Simulation summary

At the r2SCAN+rVV10+SOC level, TaTi4WRu6 in Imm2, orthorhombic (remark: doubtful: it includes the strain energy of another functional's geometry) shows an alloy formation enthalpy from the Immm parent compounds Ta5WRu6 and Ti5WRu6 of 25.66 meV/atom.